Simulation summary

## NbTi3C4 (space group Pmmm), -2.4% biaxial strain in the (001) plane
PBE results
remark: doubtful: the k-mesh, or the interpolation on it, may be too coarse
near-Fermi-level density of states (DOS, window half-width ≈ 0.2 eV): 0.242 states/eV per atom

## Re₄S₅Se₃ (space group Cm)
PBE results
near-Fermi-level density of states (DOS, window half-width ≈ 0.4 eV): 0.288 states/eV per atom